{"formula": "additional Ni atom dissolved in a-SiC:H (42% H)", "case": "for q = 0, averaged over cells with only the lowest-energy site of each counted", "xc": "HSE06 on r2SCAN geometries", "remark": "not checked against measurements; the glass is a bond-switching model", "solution energy (against a free Ni atom) [eV]": -2.57}